Computed values

compound, functional, remark, minimum adatom–Mo distance at the TS of the lowest-barrier hop [Å], height above the topmost atom of the clean surface at the saddle point of the lowest-barrier hop [Å], q_Bader at the saddle point of the easiest hop [e], adatom spin moment magnitude (Hirshfeld) at the lowest-barrier hopping saddle point [μ_B]
single Co adatom on the Mo_0.75Ag_0.25 top layer of Mo(110), r2SCAN+rVV10, functionals disagree on its spin; the added element's arrangement is assumed, 2.34, 1.62, 0.04, 2.17